Task: estimate the r²SCAN result for TiTa2Nb3 [C2/m].
Answer: 3d orbital population per Ti atom (occupied states) 2.8, titanium 3d band centre (filled states only, Fermi level at zero) -1.24 eV, 5d orbital population per Ta atom (occupied states) 4.0, tantalum 5d band centre (filled states only, Fermi level at zero) -1.63 eV, 4d orbital population per Nb atom (occupied states) 4.3 and niobium 4d band centre (filled states only, Fermi level at zero) -1.67 eV